Q: What does r²SCAN+rVV10 give for Ba2AgAsO6 (space group I4/m) (remark: doubtful: it includes the strain energy of another functional's geometry)?
A: The E_f is -1.87 eV/atom.

Q: What does Hartree-Fock give for Zn2Sb2O7 (space group C2/m)?
A: The polycrystalline shear modulus in the Voigt-Reuss-Hill approximation is 36.39 GPa, the Young's modulus (Voigt–Reuss–Hill average) is 97.25 GPa, the Poisson's ratio from the Hill-averaged bulk and shear moduli is 0.336, the polycrystalline longitudinal sound velocity is 5.393 km s⁻¹ and the speed of sound (shear waves, polycrystal) is 2.680 km s⁻¹.

Task: estimate the DFT (r2SCAN) result for Li2O (lithium oxide) (space group Fm-3m) (+1% [001] uniaxial strain).
Answer: E(ε) − E(0) 0.239 meV/atom and uniaxial stress (tension positive) 1.811 GPa

Q: What does DFT (r2SCAN) give for rock-salt tantalum carbide?
A: The electronic DOS in a window of about ±0.4 eV centered on the Fermi energy is 0.302 states/eV per atom.

Q: What does DFT (PBEsol) give for PbSiO4 (space group Cmmm)?
A: The polycrystalline shear modulus in the Voigt-Reuss-Hill approximation is 78.72 GPa, the Young's modulus (Voigt–Reuss–Hill average) is 208.6 GPa, the Poisson's ratio from the Hill-averaged bulk and shear moduli is 0.325, the polycrystalline longitudinal sound velocity is 6.297 km s⁻¹, the speed of sound (shear waves, polycrystal) is 3.207 km s⁻¹ and the ΘD (elastic) is 483.7 K.

Q: What does SevenNet-0 (machine-learned potential) give for MgHgS2 (space group R-3m)?
A: The elastic constant C11 is 49.24 GPa, the elastic constant C12 is 20.65 GPa, the elastic constant C13 is 35.20 GPa, the elastic constant C33 is 179.8 GPa and the elastic constant C44 is 0.55 GPa.

Q: What does DFT (PBEsol) give for YTlSSe (space group P-6m2) (-3.6% [0001] uniaxial strain)?
A: The calculated band-gap energy is 1.00 eV.

Q: What does HLE17 give for Sn2Hg2ZnS5 (space group R3m)?
A: The direction-averaged hole mass mh (harmonic mean) is 0.459 m₀.